Computed values

formula; symmetry; case; method; remark; result
cubic cobalt metal (Co); Fm-3m; freestanding 1 nm (111) film, 5 monolayers; DFT (PBEsol); -; "relaxed interlayer distance between layers 1 and 2 from the top 1.942 Å; relaxed interlayer distance between layers 2 and 3 from the top 2.019 Å; relaxed interlayer distance between layers 3 and 4 from the top 2.019 Å"
clean Ru(0001); -; "reaction HfCl4 → HfCl3* + Cl* at a full inhibitor layer of methanethiol (bound by MeSH → CH3S* + ½ H2; 6.3 per nm²), lateral cell area 1.57 nm², under 10 Pa of gas"; transition-state theory on optB88-vdW//r²SCAN+rVV10; "not checked against measurements; an unconfirmed saddle; the product can fall back, so it assumes a further step that takes 1 s; with estimated vibrations"; "log₁₀ of the net reaction rate per surface site (s⁻¹) at 150 °C, side reactions ignored -7.5; log₁₀ of the net reaction rate per surface site (s⁻¹) at 250 °C, side reactions ignored -8.6; log₁₀ of the net reaction rate per surface site (s⁻¹) at 350 °C, side reactions ignored -9.3"
EtOH adsorbed on bare β-Si3N4(0001); -; coverage 0.67 per nm², reacted: split into C2H5O (on Si) and H (on N), 1 O-H bond opened; ωB97M-V//r²SCAN+rVV10; "not checked against measurements; the surface is metastable, as it has a lower form; other products may be lower"; ΔE_ads, reactive, from the gas phase (exothermic < 0) -4.08 eV
uncovered Cu(111) compared with a SiOCH surrogate, methylated amorphous SiO2 carrying 2.8 Si-bound CH3 and 1.4 OH per nm²; -; "initial uptake of bis(cyclopentadienyl)ruthenium after the inhibitor acetic acid (100 Pa; a layer with a one-molecule gap in each cell wherever it stays, which leaves SiOCH with none), 10 Pa precursor partial pressure"; transition-state theory on r²SCAN+rVV10 (no better than guessing on published processes); "this method missed its lab check on sticking probabilities; first steps on ideal surfaces, not a film's selectivity; one patch of a glass that a learned potential made; the slab may have a lower form; this approach missed its lab check on selectivity; uptake on Cu(111) is rough; uptake on SiOCH may be too low"; "log10 of the Cu(111)/SiOCH uptake rate ratio at 150 °C 0.1; log10 of the Cu(111)/SiOCH uptake rate ratio at 250 °C -0.7; log10 of the Cu(111)/SiOCH uptake rate ratio at 350 °C -1.2"
gas-phase dissociative electron attachment e⁻ + ZnEt2(OH2) → ZnEt(OH2) + C2H5⁻; -; -; B2GP-PLYP-D3(BJ)//ωB97X-D3(BJ); not checked against measurements; thermodynamic energy threshold E_thr at 0 K 3.18 eV
HfO2/Si(001) stack; -; "Si atom (bonded to 1 H at 1.48 Å and 3 Si at 2.34 to 2.40 Å; 0.6 Å into the Si from the interface) in a stack"; PBEsol ΔSCF on HSE06 geometries; "atoms' shifts narrowly missed their lab check; one small model of the interface; the frozen core made Si's shifts 12% too large in test molecules"; "Si 2p CLS vs. mean BE inside the Si -0.05 eV; initial-state Si 2p core-level shift with respect to the average line position in the Si interior -0.19 eV; screening contribution to the Si 2p binding energy shift relative to the average in the interior of the Si layer 0.14 eV"
α-aluminium oxide; R-3c; nearest-neighbor Cl_O–Vac_Al pair, charge -1, spin 1/2, about C1 symmetry, nucleus: Al with 6 O at 1.82 to 1.99 Å, 1.93 Å from the atom with the most spin; DD-PBE0 on HSE06 geometries; -; atomic spin population (Voronoi partitioning) -0.007 electrons
InGaZnO4 (amorphous); -; "O atom (bonded to 1 In, 1 Ga and 2 Zn; to 1 Ga and 2 Zn without the defect; 3.81 Å from the defect) at interstitial H (charge -1; as a hydroxyl; nearest metals Zn at 2.2 Å, Ga at 2.4 Å, Ga at 2.6 Å, In at 2.7 Å and Ga at 3.1 Å)"; LAK on r²SCAN geometries; "such values missed their lab check; a learned potential made the glass; the structure isn't a minimum in HSE06; metals trap two of the electrons, and in HSE06 such forms are almost never as stable as charge +1; includes a lasting rearrangement of the glass"; ¹⁷O quadrupolar coupling constant C_Q -4.09 MHz